Computed values

Within r²SCAN+rVV10, the reaction O-H* + HfCp(OMe)3 → O-Hf(OMe)3* + CpH (HfCp(OMe)3 = (cyclopentadienyl)trimethoxohafnium) at a full inhibitor layer of aniline (bound by aniline + OH* → C6H6N* + H2O; 4.2 per nm²) on a-HfO$_2$ with a surface OH coverage of 6.7 per nm² (slab cell with a surface area of 1.19 nm²) (remark: not checked against measurements; from a constrained structure, not a true saddle; one patch of a glass that a learned potential made) is found to have an E$_{TS}$ relative to the separated reactants of 2.99 eV, a barrier height measured from the adsorbed state of 3.72 eV and an inhibitor-induced shift in transition-state energy (inhibited minus uninhibited surface, each at its best site) of 4.65 eV.

The reaction MoOCl4 → MoOCl3* + Cl* (opening one of the surface's Si-Si bonds) on H-terminated Si(110) (one H per top-layer Si atom) (cell footprint 1.25 nm², gas pressure set to 10 Pa) was studied in transition-state theory on HSE06-D3(BJ)//r²SCAN+rVV10 (remark: r2SCAN+rVV10 missed its lab check on sticking probabilities; a higher saddle may lie on the way; a spin crossing wasn't calculated; an approximate top, which may be no true saddle; an electron probably moves on adsorption; its electronic state is in doubt), where its lg(k/s⁻¹) for the reaction starting from the adsorbed state, 250 °C equals -1.5.

The reaction Ru(EtCp)2 → C14H17Ru* + H* (by C-H scission; Ru(EtCp)2 = bis(ethylcyclopentadienyl)ruthenium) at a full inhibitor layer of (3-aminopropyl)triethoxysilane (bound by APTES → SiC9H22NO3* + ½ H2; 1.3 per nm²), less one molecule per cell, on clean (0001) facet of Ru (slab cell with a surface area of 1.57 nm²) was studied in rev-vdW-DF2//r²SCAN+rVV10 (remark: not checked against measurements), where its ΔE, separated reactants → adsorbed products equals -1.80 eV.

Within transition-state theory on ωB97M-V//r²SCAN+rVV10, H2 adsorbed on a full inhibitor layer of butyl(dimethylamino)dimethylsilane (bound by SiMe2(nBu)(NMe2) + H* → SiC6H15* + C2H7N; 2.1 per nm²) on a-SiO$_2$ with a surface OH coverage of 4.1 per nm² (cell footprint 1.45 nm², gas pressure set to 10 Pa) (remark: r2SCAN+rVV10 missed its lab check on layers' densities and losses; one patch of a glass that a learned potential made; the slab has a lower form) is found to have a log10 of the equilibrium fractional coverage by the intact molecule at 250 °C, ignoring reactions of -9.2.

Bis(N,N'-diisopropylacetamidinato)manganese adsorbed on bare TiN(100) (1.78 nm² cell, gas at 10 Pa) was studied in transition-state theory on optB88-vdW//r²SCAN+rVV10 (remark: not checked against measurements), where its log10 of the equilibrium fractional coverage by the intact molecule at 250 °C, ignoring reactions equals 0.0.

Within r²SCAN+rVV10, the reaction MoF6 → MoF5(Cl)* + F* (in which the surface's Si-Cl bond parts, with what it took from the surface in brackets) on β-Si$_3$N$_4$(0001) surface with 6.0 Cl atoms and 6.0 NH groups per nm² (slab cell with a surface area of 1.50 nm²) (remark: a product has no bond to the surface, and might desorb) is found to have a bond distance of the new F-Si bond in the final state of 1.59 Å.

Within transition-state theory on optB88-vdW//r²SCAN+rVV10, the reaction Ru(EtCp)2 → C14H17Ru* + H* (by C-H scission; Ru(EtCp)2 = bis(ethylcyclopentadienyl)ruthenium) at a full inhibitor layer of butanethiol (bound by BuSH → C4H9S* + ½ H2; 5.9 per nm²), less one molecule per cell, on clean (100) facet of Cu (cell footprint 1.01 nm², gas pressure set to 10 Pa) (remark: not checked against measurements; a higher saddle may lie on the way; a surface atom is drawn up, over an unknown barrier; the reference layer relaxed to a lower form; with estimated vibrations) is found to have a log10 of the backward rate constant (s⁻¹) at 250 °C of 4.7.

Within r²SCAN+rVV10, the reaction [C3H4F3S]* + MoCl5 → Cl* + [C3H4F3S]MoCl4* at a full inhibitor layer of CF3C2H4SH (bound by CF3C2H4SH → C3H4SF3* + ½ H2; 6.1 per nm²), less one molecule per cell, on bare W(110) (1.48 nm² cell) (remark: not checked against measurements; the reference layer relaxed to a lower form; the top may be a constrained point on the way into the layer) is found to have an E$_{TS}$ relative to the separated reactants of 0.20 eV.

Within RPBE//r²SCAN+rVV10, the reaction C3H8N* + H2 → NMe3 + H* at a full inhibitor layer of trimethylamine (bound by NMe3 → C3H8N* + ½ H2; 3.3 per nm²) on bare Mo(110) (1.54 nm² cell) (remark: r2SCAN+rVV10 missed its lab check on layers' densities and losses) is found to have a ΔE, separated reactants → adsorbed products of -0.60 eV, a ΔE, separated reactants → separated products of -1.22 eV and a gaseous product desorption energy of -0.62 eV.